Calculated properties

formula, symmetry, method, remark, formation energy [eV/atom]
rhombohedral magnesium cadmium zinc sulfide (MgCdZn4S6), No. 160, PBE, doubtful: it includes the strain energy of another functional's geometry, -0.84